Simulation summary

HSE06 run on TaO₂I in Cmcm, orthorhombic finished: calculated minimum vertical gap between the valence and conduction bands = 1.82 eV
HSE06 run on Pb₂DySbO₆ in R3, rhombohedral (remark: 4f levels left out) finished: calculated minimum vertical gap between the valence and conduction bands = 4.09 eV